Simulation summary

At the r2SCAN level, Sm<sub>2</sub>Au<sub>9</sub>Al<sub>3</sub>(010) (C2/c) shows a surface energy of 1.1 J/m2.